compound & space group & case & method & remark & substitutional energy [eV] \\
\hline
B2NP & #8 & O on the N site (site 1 of 3), substituted fraction x = 1/8 & MACE-MPA-0 (machine-learned potential) & - & -2.34 \\
NbW2S4Se2 & #8 & I on the S site (site 3 of 4), substituted fraction x = 1/12 & r2SCAN+D3(BJ) & - & 1.16 \\
ZrCuSi2 & #129 & Ga on the Si site (4-fold site), substituted fraction x = 1/16 & PBEsol & - & 0.69 \\
TiMoS2Te2 & #187 & Br on the S site, substituted fraction x = 1/8 & r2SCAN+rVV10 & doubtful: it includes the strain energy of another functional's geometry & 1.01 \\
NbW3Te8 & Pm & Sn substituting for Nb, 1 in 4 & r2SCAN+rVV10 & doubtful: it includes the strain energy of another functional's geometry & 3.11 \\
marcasite-type RuSb2 & - & Ag on the Ru site, substituted fraction x = 1/8 & PBE & - & 1.32 \\
Au5Sb & R32 & Si substituting for Sb, 1 in 4 & LDA & doubtful: it includes the strain energy of another functional's geometry & 0.10 \\
Na3CaYSe4 & #215 & Pb on the Y site, substituted fraction x = 1/4 & PBEsol & - & 4.19 \\
Ge2Si & #2 & Sn on the Ge site (site 3 of 4), substituted fraction x = 1/16 & PBE & doubtful & 0.38 \\
LuOs3B2 & P6/mmm & Pt substituting for Os, 1 in 18 & PET-OMAD-S (machine-learned potential) & - & -0.88 \\
Ge3Si5 & #25 & Bi on the Ge site (site 2 of 2), doped at 1 in 12, biaxially strained by +1.5% in the (001) plane & PET-OMAD-S (machine-learned potential) & - & 1.32 \\
HfSnS4 & #10 & Nb on the Hf site, biaxially strained by +1.5% in (100) (hexagonal {0001}), doped at 1 in 4 & optB88-vdW & - & 1.64 \\